DFT results

[r2SCAN] an O vacancy with added F near the interface of Al-doped HfO2/SiO2 on Si(001), 0.5 Å into the amorphous SiO2 from interface 2, the first interface of SiO2 with HfO2 (remark: one site in one model; includes a wider rearrangement of the stack; not checked against measurements): binding energy of F relative to a free F atom (positive if bound), charge state +1 before and after binding = 7.79 eV, BE relative to gas-phase atomic F (EF − EV = 0 in Si, positive = favorable binding) = 5.60 eV
[HSE06] V_O–F complex near the a-Al₂O₃/β-Ga₂O₃(2̄01) interface, d_int = 3.1 Å (in a-Al₂O₃, from interface #1) (remark: one site in one model; a lower structure may be missing; not checked against measurements): binding energy (positive if bound) relative to a free F atom (Fermi level at the VBM of β-Ga2O3) = 2.13 eV, binding energy (positive if bound) relative to a free F atom (Fermi level at mid-gap of β-Ga2O3) = 4.22 eV, binding energy (positive if bound) relative to a free F atom (Fermi level at the CBM of β-Ga2O3) = 6.32 eV
[r2SCAN] V_O + F near the interface of a-Hf₀.₅Zr₀.₅O₂ on a-SiO₂, d_int = 0.3 Å (in a-Hf₀.₅Zr₀.₅O₂, from interface #1) (remark: one site in one model; not checked against measurements): binding energy of F relative to a free F atom (positive if bound), charge state +1 before and after binding = 7.10 eV, binding energy of F relative to a free F atom (positive if bound), charge state 0 before and after binding = 4.98 eV
[HISS] near-interface Si dangling bond (three N neighbours) with an extra F, Si₃N₄ on GaN(11̄00), d_int = 4.5 Å (in a-Si₃N₄, from interface #1) (remark: one site in one model; the site was built around H, so may be tight; a lower structure may be missing; not checked against measurements): binding energy of F relative to a free F atom (positive if bound), charge state 0 before and after binding = 6.27 eV, binding energy relative to an isolated F atom (positive if bound) with the Fermi level at the valence band maximum of GaN = 2.68 eV, energy released on binding a free F atom with the Fermi level in the middle of the GaN band gap = 4.70 eV, Eb vs. free F atom (EF = Ec of GaN, > 0 if bound) = 5.99 eV
[HISS] V_O + F near the interface of a-ZrO₂ on a-SiO₂, d_int = 0.3 Å (in a-ZrO₂, from interface #1) (remark: one site in one model; a lower structure may be missing; not checked against measurements): energy released on binding a free F atom, with the Fermi level at the valence-band maximum of amorphous ZrO₂ = 2.48 eV, binding energy Eb referenced to an isolated F atom, positive for a bound state, for the Fermi level at the middle of the amorphous ZrO₂ band gap = 5.41 eV
[r2SCAN] V_O + F near the interface of a-HfO₂ on a-Al₂O₃, d_int = 0.1 Å (in a-Al₂O₃, from interface #1) (remark: one site in one model; a nearby site is lower; a lower state of another sort isn't counted; includes a wider rearrangement of the stack; not checked against measurements): binding energy of F relative to a free F atom (positive if bound), charge state +1 before and after binding = 7.43 eV
[r2SCAN] •N≡Ga3 dangling bond with an added F, near the interface of Si₃N₄ on polar-face Al₀.₂₅Ga₀.₇₅N, 1.0 Å from the Si₃N₄/N-face Al₀.₂₅Ga₀.₇₅N(0001̄) interface (interface 2), on the Al₀.₂₅Ga₀.₇₅N side (remark: one site in one model; the site was built around H, so may be tight; a lower structure may be missing; a nearby site is lower; a lower state of another sort isn't counted; not checked against measurements): binding energy of F relative to a free F atom (positive if bound), charge state 0 before and after binding = 2.10 eV, binding energy relative to an isolated F atom (positive if bound) with the Fermi level at the valence band maximum of Al₀.₂₅Ga₀.₇₅N = 2.10 eV
[HSE06] •N≡Ga3 dangling bond with an added F, near the interface of SiO₂ on polar-face Al₀.₂₅Ga₀.₇₅N, 1.1 Å from the SiO₂/N-face Al₀.₂₅Ga₀.₇₅N(0001̄) interface (interface 2), on the Al₀.₂₅Ga₀.₇₅N side (remark: one site in one model; the defect moves or rebonds away from this site; the site was built around H, so may be tight; a lower structure may be missing; a nearby site is lower; a lower state of another sort isn't counted; not checked against measurements): binding energy relative to an isolated F atom (positive if bound) with the Fermi level at the valence band maximum of Al₀.₂₅Ga₀.₇₅N = -0.22 eV
[HISS] a Ge dangling bond (backed by two Si and one Ge) with added F near the interface of SiO2 on relaxed Si0.5Ge0.5(001), 1.4 Å into the Si0.5Ge0.5 from interface 1 (remark: one site in one model; the site was built around H, so may be tight; a lower structure may be missing; not checked against measurements): binding energy of F relative to a free F atom (positive if bound), charge state 0 before and after binding = 4.62 eV, binding energy relative to an isolated F atom (positive if bound) with the Fermi level at the valence band maximum of Si₀.₅Ge₀.₅ = 4.49 eV, energy released on binding a free F atom with the Fermi level in the middle of the Si₀.₅Ge₀.₅ band gap = 4.62 eV, Eb vs. free F atom (EF = Ec of Si₀.₅Ge₀.₅, > 0 if bound) = 4.33 eV
[HSE06] F at an O vacancy near the interface of SiO₂ with the polar faces of 4H-SiC, 2.6 Å into the amorphous SiO₂ from interface 1, the Si face (0001) of 4H-SiC against SiO₂ (remark: one site in one model; not checked against measurements): fluorine binding energy referenced to the isolated atom (εF = E_VBM of 4H-SiC, positive if favorable) = 5.22 eV, binding energy relative to an isolated F atom with the Fermi level at midgap of 4H-SiC (positive = bound) = 4.92 eV
[HISS] V_N–F complex near the Al₂SiO₅/GaN(0001) interface, 1.5 Å from the Al₂SiO₅/Ga-face GaN(0001) interface (interface 1), on the GaN side (remark: one site in one model; its depth differs with its charge; not checked against measurements): binding energy of F relative to a free F atom (positive if bound), charge state 0 before and after binding = 5.36 eV, Eb vs. free F atom (EF = Ec of GaN, > 0 if bound) = 4.56 eV
[r2SCAN] As vacancy with added F near the Al₂O₃/As-terminated GaAs(001) interface, depth 0.7 Å in the GaAs, upper As-terminated (001) face against Al₂O₃, interface 1 (remark: one site in one model; the defect moves or rebonds away from this site; includes a wider rearrangement of the stack; its depth differs with its charge; not checked against measurements): binding energy of F relative to a free F atom (positive if bound), charge state +1 before and after binding = 5.74 eV, binding energy of F relative to a free F atom (positive if bound), charge state 0 before and after binding = 6.68 eV, binding energy relative to an isolated F atom (positive if bound) with the Fermi level at the valence band maximum of GaAs = 6.68 eV
[HSE06] F added to a regular Si-Si bond near the interface of SiO₂ on Si-strained Si₀.₇₅Ge₀.₂₅(001), 1.6 Å from interface 1 on the Si₀.₇₅Ge₀.₂₅ side (remark: one site in one model; its depth differs with its charge; not checked against measurements): binding energy of F relative to a free F atom (positive if bound), charge state 0 before and after binding = 3.33 eV, Eb vs. free F atom (EF = Ec of Si₀.₇₅Ge₀.₂₅, > 0 if bound) = 3.91 eV
[r2SCAN] an O vacancy with added F near the interface of HfO2 on Si(001), 1.1 Å into the amorphous HfO2 from interface 1, the upper (001) face of Si against HfO2 (remark: one site in one model; not checked against measurements): BE relative to gas-phase atomic F (EF − EV = 0 in Si, positive = favorable binding) = 5.98 eV, binding energy relative to an isolated F atom with the Fermi level at Si midgap (positive = bound) = 5.60 eV